{"formula": "MgTiIrCu", "sg": "F-43m, no. 216", "xc": "r2SCAN meta-GGA", "PDOS(EF) of titanium 3d orbitals per eV per atom of Ti": 1.19, "PDOS(EF) of iridium 5d orbitals per eV per atom of Ir": 0.29, "PDOS(EF) of copper 3d orbitals per eV per atom of Cu": 0.17}
{"formula": "Ca2Pt7AlSi3", "sg": "I-4m2, no. 119", "xc": "r2SCAN meta-GGA", "PDOS(EF) of calcium 3d orbitals per eV per atom of Ca": 0.15, "PDOS(EF) of platinum 5d orbitals per eV per atom of Pt": 0.14, "PDOS(EF) of aluminum 3p orbitals per eV per atom of Al": 0.14, "PDOS(EF) of silicon 3p orbitals per eV per atom of Si": 0.33}
{"formula": "Fe4Ni3", "sg": "P-1, no. 2", "xc": "r2SCAN meta-GGA", "PDOS(EF) of iron 3d orbitals per eV per atom of Fe": 0.65, "PDOS(EF) of nickel 3d orbitals per eV per atom of Ni": 0.49}
{"formula": "YCu3Ga2", "sg": "P63/mmc, no. 194", "xc": "r2SCAN meta-GGA", "PDOS(EF) of yttrium 4d orbitals per eV per atom of Y": 0.85, "PDOS(EF) of copper 3d orbitals per eV per atom of Cu": 0.11, "PDOS(EF) of gallium 4s orbitals per eV per atom of Ga": 0.035, "PDOS(EF) of gallium 4p orbitals per eV per atom of Ga": 0.42}